Calculated properties

DFT-PBEsol predicts that cubic Ba2ZrTiO6 (Fm-3m) (+1% (001) biaxial strain) has a density of 6.176 g/cm³, a mean distance to the nearest neighbour of 2.175 Å, a shortest distance from Ti to its first shell of neighbours of 1.962 Å, a longest distance from Ti to its first shell of neighbours of 2.000 Å and a strain normal to the (001) plane of -0.587 %.
GFN1-xTB (tight binding) predicts that trigonal SnSi5C6 (P3m1) has a calculated smallest direct gap of 2.665 eV.
PET-OMAD-S (machine-learned potential) predicts that monoclinic In2BrI (Cm) (-2% (001) biaxial strain) has an energy relative to the unstrained cell of 2.432 meV/atom and a mean in-plane stress, positive in tension of -0.618 GPa.
DFT-PBEsol gives tetragonal Ba2ScGaO4F2 (I4/mmm) (remark: doubtful) a hole mass (harmonic mean over directions) of 1.048 m_e.
PET-OMat-S+D3(BJ) (machine-learned potential) gives Cd2HgSeTe2 (P3m1) a shear modulus (Hill average) of 12.88 GPa, a Young's modulus (Hill average) of 35.06 GPa, an elastic constant C11 of 64.41 GPa, an elastic constant C12 of 33.68 GPa, an elastic constant C13 of 28.86 GPa and an elastic constant C33 of 67.44 GPa.
DFT (r2SCAN) gives rhombohedral Ta2Nb3N5 (R-3m) a lattice constant a of 3.122 Å, a lattice constant c of 38.02 Å, a density of 11.03 g/cm³ and a mean distance to the nearest neighbour of 2.190 Å.
DFT-PBEsol predicts that dhcp Al (input structure in space group P63/mmc) (remark: doubtful) has a mean Fermi velocity of 12.99 10⁵ m/s.
LAK gives trigonal MoSiC2 (P3m1) (at 8 GPa) a density of states within about 0.4 eV of the Fermi level of 0.364 states/eV per atom.
DFT (r2SCAN) predicts that trigonal MgZn7S6Se2 (P3m1) (+3% (0001) biaxial strain) has a volume of 22 Å³/atom.
r2SCAN+rVV10 predicts that Ti2CdPb (Pmmm) (-0.75% biaxial strain in the (001) plane) has a volume of 19 Å³/atom.
PBE+rVV10L predicts that orthorhombic Ru2Br3I3 (Amm2) has a density of states within about 0.2 eV of the Fermi level of 0.761 states/eV per atom.
HSE06@PBE gives trigonal In2Ga6Se5S3 (P3m1) (uniaxial strain ε = +0.8% along [11-20]) a calculated smallest direct gap of 1.407 eV.
vdW-DF gives orthorhombic MnTiO2Br2 (Pmm2) (+1% (001) biaxial strain) a net magnetic moment of 0.8 μB/atom.
DFT-PBE predicts that hexagonal Si3P4 (P63) has a bulk modulus of 73 GPa.
DFT-PBEsol predicts that monoclinic GaAlB2N4 (Cm) (remark: doubtful) has a mean electron effective mass of 0.73 m_e.
rev-vdW-DF2 gives tetragonal CuSn3O4 (P4mm) a volume of 17 Å³/atom.
vdW-DF gives monoclinic ZnSn5O6 (Cm) a calculated band gap of 0.9 eV.
DFT (LDA) gives a 2D slab of HfZrTaSe6 (biaxial strain ε∥ = +1.5%) a density of states within about 0.2 eV of the Fermi level of 0.343 states/eV per atom.
DFT (r2SCAN) gives In2Ga2AlAs5 (Cm) a volume of 25 Å³/atom.
DFT-PBEsol predicts that trigonal CdSiCS (P3m1) has a hole mass (harmonic mean over directions) of 0.442 m_e, a shear modulus (Hill average) of 63.82 GPa, a Young's modulus (Hill average) of 163.0 GPa, an elastic constant C11 of 208.3 GPa and an elastic constant C12 of 64.76 GPa.
revPBE+D3(BJ) predicts that cinnabar-type HgO has a formation energy of -0.3 eV/atom. When it is measured, the formation enthalpy is -90.5 kJ/mol (yellow, hexagonal).
PW91 predicts that orthorhombic HFeSe2 (Pnnm) has a density of states within about 0.2 eV of the Fermi level of 0.379 states/eV per atom, a spin polarisation near the Fermi level of -3.80 % and a largest spin moment on one atom of 0.827 μB.
MACE-MPA-0+D3(BJ) (machine-learned potential) gives cubic SnSiO4 (F-43m) (remark: without LO-TO splitting) a highest zone-center phonon frequency of 1045 cm-1.
rev-vdW-DF2 gives MoReSn2Te8 (P3m1) (remark: doubtful) a largest spin moment on one atom of 0.242 μB.